F₃H₄MgN (No. 140) by r²SCAN => volume 7 Å³ per atom
GeNiY (No. 109) by r²SCAN => energy of formation -0.8 eV per atom